DFT results

| formula | space group | case | functional | maximum spin magnetic moment on a single atom [Bohr magnetons] | strain energy per atom [meV per atom] | tangential stress [GPa] |
|---|---|---|---|---|---|---|
| Mg2ZnCoF8 | P-1 | +1.12% shear strain between [100] and [001] | r2SCAN meta-GGA | 2.766 | 0.360 | 0.911 |